Task: estimate the HISS result for O vacancy near the amorphous SiO2/amorphous InGaZnO4 interface (model 2) (2-coordinated site (all Si) in amorphous SiO2, 4.4 Å away from interface 1) (remark: one site in one model; a metastable level in HSE06; the same calculation in HSE06 missed its lab check).
Answer: (+1/0) charge transition level above the VBM of amorphous InGaZnO4 1.98 eV